Simulation summary

formula & symmetry & case & functional & remark & result \\
\hline
zinc-blende SiGe & - & platinum-on-silicon substitution (Pt$_\text{Si}$), an ordered alloy, net spin 1 μB at charge +1 and 2 μB at charge 0 & r²SCAN & the same atoms are lower as another defect; the spin is unsure; other motions may carry the capture; the carrier changes its orbital on the way; such barriers missed their lab check, and real ones can be far lower & nonradiative electron capture barrier in the Marcus approximation, charge state +1 before capture 1.24 eV; Marcus activation energy for hole capture by the defect in charge state 0 0.18 eV \\
β-Si$_3$N$_4$ & - & titanium interstitial (Ti$_\text{i}$), net spin 3 μB at charge +1 and 2 μB at charge 0 & HISS & one charge is never the lowest (negative U); the carrier changes its orbital on the way; such barriers missed their lab check, and real ones can be far lower & nonradiative electron capture barrier in the Marcus approximation, charge state +1 before capture 0.00 eV \\
quartz (SiO$_2$) & P3$_2$21, No. 154 & iridium-on-silicon substitution (Ir$_\text{Si}$), net spin 3 μB at charge 0 and 2 μB at charge -1, in a metastable form at charge -1 & r²SCAN & such barriers missed their lab check, and real ones can be far lower & nonradiative electron capture barrier in the Marcus approximation, charge state 0 before capture 0.89 eV; Marcus activation energy for hole capture by the defect in charge state -1 1.79 eV \\
monoclinic HfO$_2$ & - & rhodium-on-hafnium substitution (Rh$_\text{Hf}$), net spin 1 μB at charge 0 and 0 μB at charge -1 & DD-r2SCAN & the host also self-traps holes; such barriers missed their lab check, and real ones can be far lower & Marcus activation energy for hole capture by the defect in charge state -1 0.55 eV \\
diamond cubic Si & Fd-3m & Pd on Si's site next to interstitial H, net spin 1 μB at charge 0 and 0 μB at charge -1 & r²SCAN & the spin is unsure; other motions may carry the capture; one vibration describes it poorly; such barriers missed their lab check, and real ones can be far lower & Marcus activation energy for hole capture by the defect in charge state -1 0.40 eV \\
monoclinic ZrO$_2$ & - & lithium-on-zirconium substitution (Li$_\text{Zr}$), net spin 1 μB at charge 0 and 0 μB at charge -1 & HISS & the host also self-traps holes; such barriers missed their lab check, and real ones can be far lower & Marcus activation energy for hole capture by the defect in charge state -1 0.02 eV \\
wurtzite GaN & - & indium-on-gallium substitution adjacent to a vacancy on the nitrogen sublattice (In$_\text{Ga}$–V$_\text{N}$), net spin 0 μB at charge +1 and 1 μB at charge 0 & HSE06 & from an extrapolated curve; such barriers missed their lab check, and real ones can be far lower & nonradiative electron capture barrier in the Marcus approximation, charge state +1 before capture 0.10 eV; Marcus activation energy for hole capture by the defect in charge state 0 2.11 eV \\
4H-SiC & - & platinum interstitial (Pt$_\text{i}$), net spin 0 μB at charge 0 and 1 μB at charge -1 & r²SCAN & from an extrapolated curve; such barriers missed their lab check, and real ones can be far lower & nonradiative electron capture barrier in the Marcus approximation, charge state 0 before capture 0.05 eV; Marcus activation energy for hole capture by the defect in charge state -1 1.07 eV \\
InGaZnO$_4$ & P2/m, No. 10 & vacancy on the oxygen sublattice adjacent to a hydrogen interstitial (V$_\text{O}$–H$_\text{i}$), with its cations ordered, on the O site with 3 In + 1 Zn neighbours at a mean 2.12 Å, net spin 1 μB at charge +2 and 0 μB at charge +1, in a metastable form at charge +1 & HISS & one charge is never the lowest (negative U); the pair isn't bound at some charges; one vibration describes it poorly; such barriers missed their lab check, and real ones can be far lower & nonradiative electron capture barrier in the Marcus approximation, charge state +2 before capture 0.00 eV; classical barrier for hole capture at charge state +1 (configuration-coordinate diagram) 0.62 eV; Marcus activation energy for hole capture by the defect in charge state +1 0.56 eV \\
w-AlN & - & cadmium-on-aluminum substitution (Cd$_\text{Al}$), net spin 1 μB at charge 0 and 0 μB at charge -1 & HSE06 & such barriers missed their lab check, and real ones can be far lower & Marcus activation energy for hole capture by the defect in charge state -1 0.08 eV \\
alpha-Al$_2$O$_3$ & - & sulfur-on-oxygen substitution (S$_\text{O}$), net spin 0 μB at charge +2 and 1 μB at charge +1 & DD-r2SCAN & one charge is never the lowest (negative U); a lower electronic state was found; one vibration describes it poorly; such barriers missed their lab check, and real ones can be far lower & nonradiative electron capture barrier in the Marcus approximation, charge state +2 before capture 1.34 eV; classical barrier for hole capture at charge state +1 (configuration-coordinate diagram) 0.00 eV; Marcus activation energy for hole capture by the defect in charge state +1 0.01 eV \\
β-Ga$_2$O$_3$ & - & arsenic-on-oxygen substitution (As$_\text{O}$), on the O site with 3 Ga neighbours at a mean 1.91 Å, net spin 1 μB at charge 0 and 0 μB at charge -1 & HSE06 & one charge is never the lowest (negative U); the host also self-traps holes; such barriers missed their lab check, and real ones can be far lower & Marcus activation energy for hole capture by the defect in charge state -1 0.80 eV \\